First-principles data

According to r2SCAN, a neutral missing Cr atom in Cr3N2 in R-3c (40-atom cell) (remark: doubtful) has a largest on-site spin moment of 2.269 μB. According to TASK, Ta2Nb2CN3 in P-3m1 has a density of states N(E) averaged over approximately EF ± 0.2 eV of 0.349 states/eV per atom. According to PET-MAD-S 1.6 (machine-learned potential), the Sc3Te4(001) surface in C2/m (6.3 Å film) has a surface energy of 0.93 J/m^2. According to BEEF-vdW, Nb2CoIr5 in I4/mmm has a density of states N(E) averaged over approximately EF ± 0.4 eV of 0.584 states/eV per atom and a mixing energy relative to NbIr3 and NbCo3 in the Pm-3m structure of 9.483 meV per atom. According to BEEF-vdW, the NbTi2Ge2(100) surface in P4/mbm (13.6 Å film) has a surface energy of 2.26 J/m^2. At the r2SCAN level, a Ru-on-Fe substitution in Fe2Si3 in P-3m1 (1 in 18) shows a cell length a of 3.819 Å, a lattice parameter c of 4.656 Å, a ⟨d⟩ from the doped site to its 11 NNs of 2.495 Å and a volume change per atom of 1.106 %. At the r2SCAN+D4+SOC level, Bi2GaIn6 in C2/m shows a density of states N(E) averaged over approximately EF ± 0.2 eV of 0.439 states/eV per atom. At the PBEsol level, an As-on-Ge substitution (site 1 of 2) in SrGe2 (strontium digermanide) in R-3m (1 in 16) shows a substitutional energy of -0.21 eV. According to AM05, La4Ni3O8 (La438) in I4/mmm has a spin polarization P close to the Fermi level of -17.17 % and a largest on-site spin moment of 0.252 μB. At the PBEsol level, CuCoMgO4 in Imma shows a density of states N(E) averaged over approximately EF ± 0.4 eV of 0.584 states/eV per atom, a spin polarization P close to the Fermi level of -8.93 % and a largest on-site spin moment of 0.373 μB. According to PBEsol, Li substituting for Zn (site 1 of 2) in MgHgZn2Te4 in I-4 (1 in 8) (remark: doubtful) has a substitutional energy of -0.13 eV. At the rVV10 level, a neutral Ta interstitial in Ta2NbMoSe8 in Imm2 (24-atom cell) (remark: doubtful: the cells may differ in a second way, such as a distortion that only some of them made, so their differences needn't come from the stated change) shows a density of states N(E) averaged over approximately EF ± 0.4 eV of 0.475 states/eV per atom. According to LDA, a N-on-O substitution in LaK2O6I in Fm-3m (16.7% N) (remark: doubtful) has a calculated largest energy gap near the Fermi level of 1.506 eV. At the HSEsol level, the monoclinic ruthenium tetraphosphide(010) surface (4.7 Å film) shows an IP of 5.78 eV. According to N12, Ga2Nb3Ta in Amm2 has a density of states N(E) averaged over approximately EF ± 0.4 eV of 0.865 states/eV per atom and a mixing energy relative to Nb2Ga and Ta2Ga in the I4/mmm structure of 1.100 meV per atom. According to LDA, a Ti-on-Ta substitution in Ni3Ta in Pm-3n (1 in 8) has a density of states N(E) averaged over approximately EF ± 0.4 eV of 0.878 states/eV per atom. At the r2SCAN-L level, L12 Fe3Ge shows a magnetization M of 1.71 Bohr magnetons per atom. In experiments on Fe3Ge (Pm-3m), the saturation moment per atom is 1.65 μB (cubic). At the HSE06 level, MgCu2O4 in Imma shows a density of states N(E) averaged over approximately EF ± 0.4 eV of 0.078 states/eV per atom, a spin polarization P close to the Fermi level of -2.81 % and a largest on-site spin moment of 0.771 μB. At the EAM (force field) level, AuCu2Ag5 in Pmm2 shows a speed of sound (shear waves, polycrystal) of 1.763 km/s and an elastic-constant Debye temperature TD of 234.8 K. At the r2SCAN level, an Al-on-Cu substitution in spinel GeCu2O4 in I4_1/amd (1 in 8) (remark: doubtful: the moment doesn't fit the electron count, so bands are partly filled on this k-mesh) shows a net magnetic moment of the simulation cell (spin only) of 0.578 μB and a largest on-site spin moment of 0.692 μB. According to SevenNet-l3i5 (machine-learned potential), MgBaGe in P2_13 has a longitudinal acoustic velocity (polycrystalline average) of 3.733 km/s, a speed of sound (shear waves, polycrystal) of 2.035 km/s and an elastic-constant Debye temperature TD of 207.2 K. At the r2SCAN level, a neutral missing Ge atom in SnGe2SiO8 in P2/m (48-atom cell, from the pure elements) shows an E_form of 12.12 eV. According to PBEsol, a (110) slab of Cs2WBr6 (cesium hexabromotungstate(IV)) in Fm-3m (11.2 Å film) has a density of states N(E) averaged over approximately EF ± 0.2 eV of 1.353 states/eV per atom. According to PBEsol, a neutral Sc-on-As antisite in SrScAs in P4/nmm (48-atom cell) has a density of states N(E) averaged over approximately EF ± 0.4 eV of 1.033 states/eV per atom.